Calculated properties

FeCo₂Mg₄ (space group I4/mmm), in the unit cell of FeCo₂Al₄ by DFT (PBEsol) (remark: without LO-TO splitting) -> maximum zone-center phonon frequency (no LO-TO splitting) 482 cm-1
trilithium arsenide (Li₃As) (space group Fm3̄m) by N12-SX -> calculated band gap E_g 1.6 eV
Sc₃HfZn₄ (space group P4/mmm) by DFT (PBEsol) -> C33 125.2 GPa, C44 77.64 GPa, Poisson's ratio ν_H in the Hill approximation 0.281, polycrystalline P-wave velocity 4.828 km/s, transverse elastic wave velocity in the polycrystal 2.667 km/s, elastic-constant Debye temperature T_D 338.9 K
TiRu2MoN4 (space group P3m1) by MS-B86bl -> density of states within about 0.2 eV of the Fermi energy 0.681 states/eV per atom
NbIr2 (space group I4/mmm) by MACE-MPA-0 (machine-learned potential) (remark: doubtful: the cell is unstable against strain in DFT) -> C11 227.8 GPa, C12 395.0 GPa, C13 201.4 GPa, C33 260.6 GPa, C44 61.22 GPa
Mg₅Zn (space group R32) by HSE06 hybrid DFT -> calculated band gap E_g 0.0 eV
MgScInGa (space group Pmmm) by HSE12s -> calculated band gap E_g 0.0 eV
TiBiSe₂ (space group P6̄m2) by rSCAN -> magnetization M 0.2 μB per atom
Ti₆SeO₅ (space group P6̄2m), (101̄0) in-plane biaxial strain of +1% by r2SCAN meta-GGA -> strain perpendicular to the (101̄0) plane -0.668 %
Ti₄NbVSi₄ (space group P4/m) by SCAN -> atomic volume 15 Å^3/atom
TaV2C2 (space group R-3m) by AM05 -> E_f -0.6 eV/atom
Ti3P (space group Pm-3n) by r2SCAN meta-GGA -> E_f -0.6 eV/atom
LiAgSO₄ (space group I4̄) by AFQMC -> cohesive energy per atom 4.157 eV/atom
WTi₂C₂Si (space group P6₃/mmc) by PET-OMat-S (machine-learned potential) (remark: without LO-TO splitting) -> maximum zone-center phonon frequency (no LO-TO splitting) 657 cm-1
In₄AlN₅ (space group Imm2), uniaxial strain ε = -1.2% along [010] by HSE06 hybrid DFT -> calculated band gap E_g 1.1 eV
L21 TiRu₂Al by MS2 (remark: doubtful: it includes the strain energy of another functional's geometry) -> E_f -0.8 eV/atom
Ba₂OsInO₆ (space group Fm3̄m) by r2SCAN meta-GGA (remark: not the ground state) -> magnetization M 0.3 μB per atom
CaY₂Cu₂Au (space group I4mm) by DFT (PBEsol) -> C33 110.4 GPa, C44 30.79 GPa, Poisson's ratio ν_H in the Hill approximation 0.296, polycrystalline P-wave velocity 3.939 km/s, transverse elastic wave velocity in the polycrystal 2.119 km/s, elastic-constant Debye temperature T_D 253.9 K
tetraindium tritelluride (In₄Te₃) (space group R3̄m), in the unit cell of Bi₄Te₃ by HSE06 hybrid DFT -> density of states within about 0.2 eV of the Fermi energy 0.350 states/eV per atom
beta-PtO2 (space group Pnnm), -4.5% uniaxial strain along [001], other dimensions held by HSE06 hybrid DFT (remark: without LO-TO splitting) -> maximum zone-center phonon frequency (no LO-TO splitting) 808 cm-1 [lab value: unstrained PtO2 (α, P-3m1): highest zone-centre phonon = 560 cm⁻¹ (Eg, highest of Raman-active modes only, Raman scattering)]
barium fluosilicate (BaSiF₆) (space group R3̄m), uniaxial strain ε = +2% along [0001] by HSE06 hybrid DFT (remark: without LO-TO splitting) -> maximum zone-center phonon frequency (no LO-TO splitting) 717 cm-1
Ba2RuRhSn2 (space group P-4m2), on the lattice of Ba2RuRhGe2 by HSE06 hybrid DFT (remark: doubtful: it relaxed to a cell whose proportions differ from the given one's by over 8%) -> density of states within about 0.2 eV of the Fermi energy 0.747 states/eV per atom
ideal beta-cristobalite gallium(III) phosphate by WC -> E_f -1.9 eV/atom [lab value: GaPO4 (trigonal, P3121): formation enthalpy = -1413 kJ/mol, or -2.441 eV/atom]
delafossite copper(I) gallium oxide, (101̄0) in-plane biaxial strain of -0.5% by DFT-LDA -> lowest zone-center optical phonon frequency (negative if imaginary) 122.5 cm-1